- IGZO in P2/m, Tc incorporated on the Ga sublattice, ordered-cation model, N↑ − N↓ equivalent to 3 μB at q = +1 and 4 μB at q = 0: HISS (remark: this method missed its lab check) (1+/0) donor level above the valence band 3.02 eV, (1+/0) donor level below the conduction band 1.02 eV
- reaction Ni(dmap)2* → Ni(CH3N(CH2)CH2CH(CH3)O)(dmap)* + H* on Ni-terminated δ-Ni2Si(100) (axes b < a < c), dmap: 1-dimethylamino-2-propoxide: RPBE//rev-vdW-DF2 (remark: this method puts whole depositions too far uphill) energy of reaction with all species adsorbed separately 0.04 eV
- AlCl3 on the fully Si–OH terminated 4H-SiC(0001) surface, molecularly adsorbed at 1.02 per nm²: rev-vdW-DF2//r2SCAN+rVV10 (remark: not checked against measurements; an idealized termination) E_ads (vs. ½ Al2Cl6) -0.88 eV
- an isolated pair of neutral S and Ca atoms, lowest electronic state found, positive if the Ca end is positive: scalar-relativistic r2SCAN electric dipole moment μ(r = 1.6 Å) 3.84 D, electric dipole moment μ(r = 1.8 Å) 6.60 D, electric dipole moment μ(r = 2 Å) 8.46 D
- aluminum nitride, Cl in an interstitial position, charge state +1, free-carrier scattering neglected, defect concentration 1 × 10²⁰ cm⁻³: HSE06 (partly with r2SCAN force constants) + T-matrix and Boltzmann transport (remark: the same calculation in r2SCAN missed its lab check on dopants that give free carriers; the defect's scattering is probably a little low) average inverse relaxation time for phonon-defect scattering at 2 THz (force-constant change ΔK only) 1.3 ns⁻¹, average inverse relaxation time for phonon-defect scattering at 3 THz (force-constant change ΔK only) 9.4 ns⁻¹, average inverse relaxation time for phonon-defect scattering at 4 THz (force-constant change ΔK only) 47 ns⁻¹, average inverse relaxation time for phonon-defect scattering at 6 THz (force-constant change ΔK only) 110 ns⁻¹, average inverse relaxation time for phonon-defect scattering at 8 THz (force-constant change ΔK only) 140 ns⁻¹, average inverse relaxation time for phonon-defect scattering at 12 THz (force-constant change ΔK only) 160 ns⁻¹
- monoclinic hafnia, Co in an interstitial position, μ_tot(q = 0) = 1 μB, μ_tot(q = -1) = 0 μB: HISS + one-dimensional multiphonon theory with HSE06 coupling (remark: a lower electronic state was found; such values missed their lab check badly, and real capture can be far faster) electron capture cross section by direct multiphonon emission at 300 K for the defect in charge state 0 1e-16 cm²
- Si(111) with adsorbed H covering the rest of the surface, band of the bend of SiH bonded to three Si (2 modes per cell) at the reacting site after the step SiH4(g) → SiH3* + H* (at two neighbouring top atoms (bare Si and bare Si)), in-plane cell area of 1.2 nm²: PBEsol (remark: the product may have lower forms) mean harmonic wavenumber weighted by IR intensity 591 cm⁻¹
- copper in Fm-3m, adsorbed atomic N on the (111) surface, close-packed, square-faceted A steps separated by 12.4 Å terraces on unreconstructed vicinal (557), one N for every 7.6 Å of step: PBEsol (remark: not checked against measurements) terrace-to-step segregation energy (lowest-energy site on each, positive for enrichment at steps) 0.69 eV, change in step energy per unit length on moving N from the terrace to the step -91 meV/Å, dilute-limit Boltzmann estimate of log10(best step site occupancy/best terrace site occupancy) at 25 °C 11.6, dilute-limit Boltzmann estimate of log10(best step site occupancy/best terrace site occupancy) at 200 °C 7.3, dilute-limit Boltzmann estimate of log10(best step site occupancy/best terrace site occupancy) at 400 °C 5.1
- Al(C2H5)3* + IrF6* → Al(C2H5)3F* + IrF5* on IrAl(110) (Al/Ir termination): harmonic transition-state theory on RPBE//rev-vdW-DF2 (remark: a bond is so stretched that an adsorbate may be little more than its pieces; the barrier may be far too high, as the path may not begin at the reactant's lowest pose; only an estimate, as no saddle converged) base-10 logarithm of the per-site reverse rate constant in s⁻¹ at 300 °C and unit coverages -13.7
- As dangling bond (backed by one As, one Ga and one In) with added OH near the interface of Al2O3 on As-terminated In0.5Ga0.5As(001), d = 0.9 Å into In0.5Ga0.5As, interface 1: upper As-term. In0.5Ga0.5As(001)/Al2O3: HISS (remark: one site in one model; shallow levels aren't counted; a lower structure may be missing; the passivant doesn't stay bonded at the defect; the defect moves or rebonds away from this site) thermodynamically stable charge state for EF at the In0.5Ga0.5As valence band maximum -1 e, most stable defect charge when the Fermi energy is at the bottom of the In0.5Ga0.5As conduction band -2 e
- LuRhSn in P-62m, r2SCAN structure: r2SCAN + SOC specific Sharvin conductance, (0001) plane 0.476 ×10¹⁵ S/m², specific Sharvin conductance, (10-10) plane 0.350 ×10¹⁵ S/m², specific Sharvin conductance, (11-20) plane 0.350 ×10¹⁵ S/m², specific Sharvin conductance, (10-11) plane 0.470 ×10¹⁵ S/m²
- gas-phase dissociative electron attachment e⁻ + Cu(acac)(NH3) → Cu(NH3)⁻ + acac, acac: acetylacetonato: PBE0-D3(BJ)//ωB97X-D3(BJ) (remark: not checked against measurements) thermochemical reaction threshold ΔE(0 K) 3.55 eV
- elementary step CH3CH2CH3* + * → CH3CHCH3* + H* on NiSi2(111) with Si termination: optB88-vdW//rev-vdW-DF2 (remark: not checked against measurements) energy of reaction with all species adsorbed separately -0.37 eV
- atomic Cl adsorbed on Ge(100)-(2×1), with one OH and one H on each dimer, and every OH on the same side of the row, coverage 0.78 per nm²: RPBE-D3//r2SCAN+rVV10 (remark: not checked against measurements; a self-trapped state could be lower; the gap nearly closes, so it's sensitive to the cell and method) adsorption energy, defined as E(adsorbate/surface) − E(surface) − E(free adsorbate) -2.11 eV, E_ads (vs. ½ Cl2) -0.82 eV
- CH2CHCHCO on Rh(211): RPBE//rev-vdW-DF2 (remark: the same calculation in rev-vdW-DF2 missed its lab check) energy of adsorption (negative = exothermic) -1.63 eV, E_form (ref. CH4(g), H2O(g), H2(g)) 5.09 eV
- clean NiSi(010) slab (Miller indices referred to the Pnma cell with b shortest), F atom (in FSi; bonded to Si) of reacted SiF2 (split into FSi (on Ni and Si) and F (on Si)), surface coverage 0.89 nm⁻²: RPBE ΔSCF on r2SCAN+rVV10 geometries (remark: its lab check passed, but had no case like this; the thin slab distorts; the surface is metastable, as it has a lower form; other products may be lower) binding energy Eb of the fluorine 1s level with respect to the Fermi energy after calibration to one experimental line 685.00 eV
- breakup of surface-bound CH2C(O)CHC(CH2)O into an adsorbed CH2CCHC(CH2)O fragment and one oxygen adatom on the scandium/silicon-terminated (010) face of ScSi (c the shortest axis, b the longest): r2SCAN+rVV10//rev-vdW-DF2 (remark: not checked against measurements; the program warned about an electronic state) energy of reaction with all species adsorbed separately 0.17 eV
- PdSiZr in Pnma, r²SCAN geometry, b < a < c setting: HSE06 + Boltzmann transport with a constant mean free path (remark: not checked against measurements; its Fermi surface is small, so slight doping could change this greatly) transverse orbital magnetoresistance Δρ/ρ at Bλ = 100 T nm (averaged over three axes) 5.4 %, transverse orbital magnetoresistance Δρ/ρ at Bλ = 1000 T nm (averaged over three axes) 170 %, three-axis-averaged longitudinal orbital magnetoresistance at Bλ = 100 T·nm 1.0 %, three-axis-averaged longitudinal orbital magnetoresistance at Bλ = 1000 T·nm 14 %
- amorphous In-Ga-Zn oxide (In:Ga:Zn = 1:3:6), Zn atom (neighbours O at 1.85, 1.90 and 2.00 Å; H at 1.81 Å; nearest metal Zn at 2.83 Å; 1.81 Å from the defect) at interstitial H (charge 0; as H on metal; nearest metals Zn at 1.8 Å, Zn at 1.8 Å, Zn at 2.1 Å, Zn at 2.4 Å and Ga at 3.0 Å): HSE06 on r2SCAN geometries (remark: a learned potential made the glass; the structure isn't a minimum in HSE06; this form is never the stable one in HSE06) s-orbital spin population in the atom's PAW sphere -0.007 electrons, np↑ − np↓ within the atomic PAW sphere 0.018 electrons, d-orbital spin population in the atom's PAW sphere 0.038 electrons
- wurtzite AlN alloyed with Ca and Hf at 8.33% and 8.33% of the cation sites, respectively, (0001) layer biaxially strained by +3%, one quasi-random Al40Ca4Hf4N48 structure, one polar domain: LDA (remark: the same calculation in r2SCAN+rVV10 missed its lab check) effective piezoelectric coefficient d33,f of a clamped film along the film normal 14.33 pm/V
- gaseous SCl⁺, triplet, cation of: sulfur monochloride: ωB97X-D3(BJ) Hirshfeld charge q(S) 0.61 e, Hirshfeld charge q(Cl) 0.39 e, Hirshfeld spin population ρ_spin(S) 1.49, Hirshfeld spin population ρ_spin(Cl) 0.51
- reaction Ir(MeCp)(cod)* → Ir(cyclo[CCH2CH2CHCHCH2CH2CH])(MeCp)* + H* on Ir(211), cod: 1,5-cyclooctadiene: harmonic transition-state theory on optB88-vdW//rev-vdW-DF2 (remark: the same calculation in rev-vdW-DF2 missed its lab check on barriers) lg(k_fwd/s⁻¹) at 200 °C 9.5, lg(k_fwd/s⁻¹) at 300 °C 10.1, lg(k_fwd/s⁻¹) at 400 °C 10.6, base-10 logarithm of the per-site reverse rate constant in s⁻¹ at 300 °C and unit coverages -2.9, log10 of the reactive sticking coefficient at 300 °C 0.0
- pair of neutral He and Ge atoms in vacuum, lowest-energy electronic solution found, vs. two non-interacting atoms: scalar-relativistic MP2 (remark: not checked against measurements) interaction potential at an internuclear distance of 0.07 Å 7812.1 eV, interaction potential at an internuclear distance of 0.1 Å 4582.7 eV, interaction potential at an internuclear distance of 0.125 Å 3201.6 eV, interaction potential at an internuclear distance of 0.15 Å 2336.3 eV, interaction potential at an internuclear distance of 0.2 Å 1340.2 eV, interaction potential at an internuclear distance of 0.25 Å 823.8 eV
- Pca2₁ HfO2 with 6.25% Sc on cation sites, compensated by vacancies on 1.56% of O sites, film orientation (001), biaxial strain -3%, alloy model: one Hf30Sc2O63 SQS, domain state: single, tensor axes: 1 = long axis, 3 = P direction from the fluorite reference: r²SCAN (remark: not checked against measurements) C44 95 GPa, C55 103 GPa, C66 150 GPa
- gallium(III) nitride, defect pair of P incorporated on the N sublattice and H in an interstitial position, charge 0, spin 1/2, about Cs symmetry, nucleus: Ga with 4 N at 1.95 to 1.97 Å and 1 H at 2.22 Å, 2.22 Å from the atom with the most spin, mean of 2 alike: PBEsol on HSE06 geometries (remark: this charge is never the stable one; the isotropic part lacks core polarization) Fermi contact term for ⁶⁹Ga -21.1 MHz, b(⁶⁹Ga) (axial hf term, A∥ = a + 2b) 5.79 MHz
- SiO2/Si(110) interface, Si atom (bonded to 3 O at 1.62 to 1.64 Å and 1 Si at 2.41 Å; 1.2 Å from the defect's centre; 2.6 Å into the amorphous SiO2 from the interface) at an O vacancy (charge 0; 3.4 Å into the amorphous SiO2 from the interface) in a stack: PBEsol ΔSCF on HSE06 geometries (remark: atoms' shifts narrowly missed their lab check; one small model of the interface; the frozen core made Si's shifts 12% too large in test molecules; includes this model's interface dipole) ΔEB(Si 2p) referenced to the mean EB inside the Si without the defect 2.84 eV, initial-state Si 2p CLS vs. the mean line of the defect-free Si interior 1.21 eV, final-state contribution to the Si 2p core-level shift relative to the mean line inside defect-free Si 1.63 eV
- am-In2O3, O atom (bonded to 4 In; 2.60 Å from the defect) at an O vacancy holding one H (charge -1; as H on metal; the missing O was bonded to 3 In; nearest metals In at 1.8 Å, In at 1.9 Å, In at 2.2 Å, In at 3.5 Å and In at 3.5 Å): r²SCAN (remark: such values missed their lab check; a learned potential made the glass; it may ionize in a larger cell; metals trap two of the electrons, and in HSE06 such forms are almost never as stable as charge +1) ¹⁷O quadrupolar coupling constant C_Q -3.51 MHz, asymmetry parameter of the nuclear quadrupole interaction 0.34
- wurtzite AlN with Zn on 16.7% of the cation sites and Ti on 16.7% of the cation sites, (0001) film at +1% biaxial strain, one quasi-random Al32Zn8Ti8N48 cell: LDA (remark: the same calculation in HSE06 missed its lab check) computed band gap (counting any defect levels) 1.4 eV
- gas-phase dissociative electron attachment e⁻ + AuMe(CNMe) → AuMe + CNMe⁻ (as loosely held pieces), CNMe: methyl isocyanide: ωB97M-V//ωB97X-D3(BJ) (remark: not checked against measurements) thermochemical reaction threshold ΔE(0 K) 2.05 eV
- CH2NH on (110)-oriented tetragonal MoSi2 with a mixed Mo/Si terminating layer: RPBE//rev-vdW-DF2 (remark: the same calculation in rev-vdW-DF2 missed its lab check on binding energies) ΔG of adsorption at 200 °C and a pressure of 10 Pa, harmonic adsorbate model 0.12 eV, ΔG of adsorption at 300 °C and a pressure of 10 Pa, harmonic adsorbate model 0.40 eV, ΔG of adsorption at 400 °C and a pressure of 10 Pa, harmonic adsorbate model 0.68 eV
- gas-phase dissociative ionization e⁻ + SiHMe(OEt) → SiHMe⁺ + OEt + 2 e⁻: ωB97M-V//ωB97X-D3(BJ) (remark: not checked against measurements; a structure keeps a stray imaginary mode) thermochemical reaction threshold ΔE(0 K) 11.88 eV
- amorphous multicomponent oxide with In, Ga and Zn cations in a mole ratio of 2:3:1, 24 In atoms, quenched sample no. 2, free of defects: r²SCAN (remark: not checked against measurements; a learned potential made the glass) initial-state In 1s core-level shift (CLS) from the mean binding energy of all In sites, averaged over the 9 with 5 O nearest neighbours 0.19 eV, initial-state In 1s core-level shift (CLS) from the mean binding energy of all In sites, averaged over the 14 with 6 O nearest neighbours -0.15 eV